First-principles data

According to HSE06-D3(BJ)//r²SCAN+rVV10, the reaction HfCl4 → HfCl3* + Cl* at a full inhibitor layer of HCOOH (bound by HCOOH + OH* → CHO2* + H2O; 6.7 per nm²) on amorphous HfO$_2$ with 6.7×10¹⁴ OH/cm² (1.19 nm² cell) (remark: not checked against measurements; from a constrained structure, not a true saddle; one patch of a glass that a learned potential made; other bonds change too) has a transition-state energy referenced to the reactants at infinite separation of 0.54 eV, an activation barrier relative to the adsorbed state of 1.88 eV and a change in transition-state energy due to the inhibitor (inhibited − uninhibited, most favorable site on each) of 2.91 eV.